Cu3Si2AsSe4 in Cm
functional: HSE06
magnetic moment: 0.00 Bohr magnetons per atom